First-principles data

## Sr2Bi2O2Se3 (C2/m), (001) surface, ending in half a plane of Se over Bi, from the bulk band edges
HSE results
electron affinity: 3.23 eV

## Rb2PaF7(10-1) (C2/c), terminated by F over Rb, from the bulk band edges
HSE results
electron affinity: 2.73 eV

## AuSbTe (C2/c), (001) surface, ending in Te over Au, from the bulk band edges
HSE results
electron affinity: 5.12 eV

## MgGa2V3O8 (C2/m), (110) surface, ending in Ga over 4 O, from the bulk band edges
r²SCAN results
electron affinity: 4.23 eV

## C2H8Cl2CuN4(001) (C2/c), terminated by H (out of H3N) over a half layer of H, a half layer of C2H4, a half layer of H, CN, Cl, H2N (out of H3N) and HN, from the bulk band edges
HSE results
electron affinity: 3.41 eV

## Ba4Zr3O10(100) (I4/mmm), terminated by Ba4Zr3O10 over Ba4Zr3O10, from the bulk band edges
r²SCAN results
electron affinity: 0.90 eV

## Cu2InO4(211) (I41/a), terminated by O over O and InO, from the bulk band edges
r²SCAN results
electron affinity: 5.42 eV

## Sr2ScNbO6(10-1) (P21/c), terminated by O over O and O, from the bulk band edges
r²SCAN results
electron affinity: 2.93 eV

## CaZnFe(AsO4)2(O2) (P-1), (112) surface plane, terminated by a half layer of Ca over O, from the bulk band edges
r2SCAN+U results
electron affinity: 7.06 eV

## Mg4MnO5(201) (C2/m), terminated by a half layer of Mn over O, from the bulk band edges
r2SCAN+U results
electron affinity: 0.32 eV

## Pd(AsF6)2(01-2) (P-1), terminated by 2 F over 4 F, from the bulk band edges
r2SCAN+rVV10 results
electron affinity: 7.48 eV

## MgV4O10·4H2O (P-1), (100) surface, ending in O over H, from the bulk band edges
r2SCAN+U results
electron affinity: 4.84 eV

## BaPbSi2O6(110) (Cmcm), terminated by Pb over 2 O, from the bulk band edges
r²SCAN results
electron affinity: 1.58 eV

## Sr2SeS (P4/mmm), (001) surface, ending in SrSe over SrS, from the bulk band edges
HSE results
electron affinity: 2.20 eV

## Mg2ZnN2(110) (I4/mmm), terminated by Mg2ZnN2 over Mg2ZnN2, from the bulk band edges
HSE results
electron affinity: 3.39 eV

## Fe7(PO4)6(010) (P-1), terminated by O (out of FeO3) over FeO2 (out of FeO3) and P, from the bulk band edges
r2SCAN+U results
electron affinity: 5.06 eV